Formula  Case  Functional  Remark  Result
amorphous SiO2 with 4.1 OH per nm²  etch step (*O)2SiF2 + HCl(g) → (*O)SiClF2 + *OH (HCl breaking the Si-O back bond), at a site where one Si atom starts bonded to F at 1.58, F at 1.58, O at 1.59, O at 1.61 Å, 1.45 nm² cell  transition-state theory on rev-vdW-DF2//r2SCAN+rVV10  r2SCAN+rVV10 missed its lab check on barriers; one patch of a glass that a learned potential made; one site of one small amorphous model; the reference surface relaxed to a lower form; the surface is metastable, as it has a lower form  log10 of the rate per empty site in s⁻¹ for gas-phase reactant at 1 Torr crossing the barrier at 25 °C -15.8; log10 of the rate per empty site in s⁻¹ for gas-phase reactant at 1 Torr crossing the barrier at 250 °C -8.1; log10 of the rate per empty site in s⁻¹ for gas-phase reactant at 1 Torr crossing the barrier at 600 °C -3.9; log10 k (k in s⁻¹) at 25 °C, starting from the adsorbed state -11.0; log10 k (k in s⁻¹) at 250 °C, starting from the adsorbed state -1.3; log10 k (k in s⁻¹) at 600 °C, starting from the adsorbed state 3.8
Si(001)-2x1:Cl  reaction Ge2H6(g) + Cl* → GeH3* + GeH3Cl(g) (exchange with a surface group; the two bonds swap partners) at a surface Si atom, 2.36 nm² cell  transition-state theory on r2SCAN+rVV10  not checked against measurements  base-10 logarithm of the per-site rate (s⁻¹, per free site) of barrier crossing from the gas at 1 Torr and 400 °C -15.5; base-10 logarithm of the per-site rate (s⁻¹, per free site) of barrier crossing from the gas at 1 Torr and 600 °C -11.5; base-10 logarithm of the per-site rate (s⁻¹, per free site) of barrier crossing from the gas at 1 Torr and 800 °C -9.0; base-10 logarithm of the per-site rate (s⁻¹, per free site) of barrier crossing from the gas at 1 Torr and 1000 °C -7.3; log10 k (s⁻¹) for barrier crossing from the adsorbed state, 400 °C -6.5
clean Si(001)-2×1, with its top layer of Ge  reaction Si2H6(g) → Si2H5* + H* (dissociative adsorption) at the two atoms of one dimer (bare Ge and bare Ge), 2.36 nm² cell  transition-state theory on r2SCAN+rVV10  this method missed its lab check on barriers  base-10 logarithm of the per-site rate (s⁻¹, per free site) of barrier crossing from the gas at 1 Torr and 400 °C 1.8; base-10 logarithm of the per-site rate (s⁻¹, per free site) of barrier crossing from the gas at 1 Torr and 600 °C 1.8; base-10 logarithm of the per-site rate (s⁻¹, per free site) of barrier crossing from the gas at 1 Torr and 800 °C 1.9; base-10 logarithm of the per-site rate (s⁻¹, per free site) of barrier crossing from the gas at 1 Torr and 1000 °C 1.9; log10 k (s⁻¹) for barrier crossing from the adsorbed state, 400 °C 8.5; log10 k (s⁻¹) for barrier crossing from the adsorbed state, 600 °C 9.3